DFT results

With r2SCAN+rVV10, we obtain for WB2(0001) (P63/mmc)/SrTe(100) (Fm-3m) (remark: this method failed a lab check: work of separation) a work of separation (WoS) of 1.33 J/m^2.